First-principles data

## AsLi2 [#190]
DFT (r2SCAN) results
width of hyperbolic range: 0.79 eV
mean interband ε2 from 800 to 2500 nm: 2.9